- RbAu(IO3)4 (C2): DFT-r2SCAN net magnetic moment μ 0.00 Bohr magnetons per atom
- Zn2GeSiAs4 (P2221): r2SCAN+rVV10 calculated density 5.07 g/cm^3, energy above the convex hull of competing phases 1 meV per atom, cohesive energy of the solid 3.30 eV/atom